Calculated properties

* C2N3Nb4Ta [P-6m2]: MACE-MPA-0 (machine-learned potential) (remark: without LO-TO splitting) ω_max(Γ) 573 cm⁻¹
* BCu3Mg [Pm-3m]: LDA (remark: without LO-TO splitting) ω_max(Γ) 669 cm⁻¹
* Hg2Se3Zn [P3m1], at 2 GPa: SOGGA (remark: without LO-TO splitting) ω_max(Γ) 227 cm⁻¹
* Ti4PAsBiSb [P2/m]: MACE-MPA-0 (machine-learned potential) (remark: without LO-TO splitting) ω_max(Γ) 393 cm⁻¹